{"compound": "MnO(SO4)", "space_group": "C2/c", "method": "r2SCAN+U", "field gradient Vzz (Mn) [×10²¹ V/m²]": -18.7, "field gradient's asymmetry (Mn)": 0.05, "quadrupole coupling size (Mn) [MHz]": 149, "highest NQR line (Mn) [MHz]": 44.8, "field gradient Vzz (S) [×10²¹ V/m²]": 1.06, "field gradient's asymmetry (S)": 0.19}
{"compound": "EuP6N12H4", "space_group": "Fmm2", "method": "DFT-r2SCAN", "shear modulus [GPa]": 66.3, "Young's modulus [GPa]": 164, "Poisson ratio": 0.23, "density [g/cm³]": 3.45, "hydrostatic bulk modulus [GPa]": 101, "universal anisotropy index": 0.37}
{"compound": "YScPdZn", "space_group": "F-43m", "method": "DFT-r2SCAN", "mean Bader charge (Y) [e]": 1.60, "mean Bader charge (Sc) [e]": 1.51, "mean Bader charge (Pd) [e]": -1.94, "mean Bader charge (Zn) [e]": -1.17}
{"compound": "Rb3CeU2Se6", "space_group": "C2/m", "method": "r2SCAN+rVV10", "site moments (Ce) [μB]": 1.09, "site moments (U) [μB]": 2.67}
{"compound": "KBiBeF6", "space_group": "P21/m", "method": "r2SCAN shifted to the HSE06 gap", "onset of direct absorption at 1 per μm [eV]": 7.04, "calculated onset above band gap [eV]": 0.11, "onset of direct absorption at 10 per μm [eV]": 7.05, "direct absorption at 589 nm [per μm]": 0.00, "efficiency of an ideal solar cell 0.5 μm thick by direct absorption [%]": 0.0}
{"compound": "Li4NiWO6", "space_group": "C2", "method": "r2SCAN+U", "magnetisation [T]": 0.22}
{"compound": "Mg4Au2In", "space_group": "R-3m", "method": "DFT-r2SCAN", "reflectance (450 nm) [%]": 79, "reflectance (550 nm) [%]": 78, "reflectance (633 nm) [%]": 74, "reflectance (650 nm) [%]": 72}
{"compound": "C6H18Cl3InO3S3", "space_group": "P-1", "method": "r2SCAN+rVV10", "field gradient Vzz (In) [×10²¹ V/m²]": 2.48, "field gradient's asymmetry (In)": 0.60, "quadrupole coupling size (In) [MHz]": 46.4, "highest NQR line (In) [MHz]": 7.50}
{"compound": "BaPd12Si6", "space_group": "R-3m", "method": "DFT-r2SCAN", "reflectance (450 nm) [%]": 43, "reflectance (550 nm) [%]": 52, "reflectance (633 nm) [%]": 48, "reflectance (650 nm) [%]": 48}
{"compound": "Cs2PoBr2Cl4", "space_group": "I4/mmm", "method": "r2SCAN+rVV10", "quadrupole coupling size (Cl) [MHz]": 27.5, "highest NQR line (Cl) [MHz]": 13.8}
{"compound": "KPBr4", "space_group": "P21/c", "method": "r2SCAN+rVV10", "volume [Å³ per atom]": 32.9}
{"compound": "Mn2CoSn3", "space_group": "Cmmm", "method": "DFT-r2SCAN", "states at Fermi level with spin-orbit coupling [per eV per atom]": 0.57}
{"compound": "V2FeNiIr2Al2", "space_group": "P-4m2", "method": "DFT-r2SCAN", "mean Bader basin volume (V) [Å³]": 9.2, "mean Bader basin volume (Fe) [Å³]": 12.9, "mean Bader basin volume (Ni) [Å³]": 13.5, "mean Bader basin volume (Ir) [Å³]": 24.5, "mean Bader basin volume (Al) [Å³]": 5.2}
{"compound": "CaMnSn", "space_group": "P4/nmm", "method": "DFT-r2SCAN", "magnetic moment [μB per atom]": 0.00}
{"compound": "BaZn2In", "space_group": "R3m", "method": "DFT-r2SCAN", "electrons per atom (filled shells, In 5p)": 3.2, "band centre from the Fermi level (filled shells, In 5p) [eV]": -2.02}
{"compound": "TiVGeC", "space_group": "P63mc", "method": "DFT-r2SCAN", "bulk modulus [GPa]": 178}